Formula	Space group	System	Method	Remark	Highest Γ-point phonon frequency [cm^-1]
InAl5N6	P31m, No. 157	-	DFT (PBEsol)	without LO-TO splitting	751
MoIr3	P63/mmc, No. 194	(0001) in-plane biaxial strain of +0.75%	hybrid DFT (HSE06)	without LO-TO splitting	216
Rh10SnPb	C2/m, No. 12	uniaxially strained by -1% along [100]	DFT (r2SCAN)	without LO-TO splitting	226
In2Al2PAs3	P3m1, No. 156	(10-10) in-plane biaxial strain of +1.2%	DFT (PBEsol)	without LO-TO splitting	409
LuAl	Pm-3m, No. 221	+1.6% uniaxial deformation along [001], cell otherwise fixed	optB86b-vdW	without LO-TO splitting	228
Fe5Pt	Cmmm	-	EAM (force field)	without LO-TO splitting	328
Ca2NiPtN	P4/mmm, No. 123	-	hybrid DFT (HSE06)	without LO-TO splitting	867
Sr2CuO2I	R-3m, No. 166	-	DFT (r2SCAN)	without LO-TO splitting	651
NaRbKSb	F-43m	-	PET-OMat-S+D3(BJ) (machine-learned potential)	without LO-TO splitting	122
NiAu2CuSn2	Immm, No. 71	-	DFT (PBEsol)	without LO-TO splitting	193
Fr2CdH4	I4/mmm, No. 139	-	hybrid DFT (HSE06)	without LO-TO splitting	1076
ordered In0.75Ga0.25Sb	I-42m, No. 121	-	DFT (r2SCAN)	without LO-TO splitting	203
Cd3In3P3Se2S	Cm, No. 8	under 0.5 GPa	DFT (r2SCAN)	without LO-TO splitting	346
AgCuTl2S4	I-42m, No. 121	+3.6% biaxial strain in (001), no Poisson relaxation	PET-MAD-S 1.6 (machine-learned potential)	without LO-TO splitting	266
ZrGe2CuN	P4/mmm, No. 123	-	DFT (PBEsol)	without LO-TO splitting	582
SbGaSO6	P312	-	r2SCAN+D3(BJ)	without LO-TO splitting	736
VRu3O8	Immm, No. 71	-	PET-OMat-S (machine-learned potential)	without LO-TO splitting	766
Mg2Zn3CdS2Se4	P1	-4.5% biaxial strain in the (100) plane, other dimensions held	DFT (PBEsol)	without LO-TO splitting	411
ZrCuSi2	P4/nmm, No. 129	-	DFT (r2SCAN)	without LO-TO splitting	359
FrAgF5	C2/m, No. 12	+2% biaxial strain in (010), no Poisson relaxation	PET-MAD-S 1.6 (machine-learned potential)	without LO-TO splitting	604
LaMn2AlGaC	P4mm, No. 99	-	SevenNet-0 (machine-learned potential)	without LO-TO splitting	562
K2PbBr4	C2/m, No. 12	-	PET-MAD-S 1.6 (machine-learned potential)	without LO-TO splitting	141
CuScS2	I-42d, No. 122	[001]–[110] shear strain: +3.38%	DFT (r2SCAN)	without LO-TO splitting	363
InGa5P5Sb	P3m1, No. 156	(0001) in-plane biaxial strain of +2.4%	SevenNet-0 (machine-learned potential)	without LO-TO splitting	336